First-principles data

We ran DFT-r2SCAN on CaF2-type NiSi<sub>2</sub> (remark: without LO-TO splitting) and found that its highest Γ-point phonon frequency is 333 cm^-1.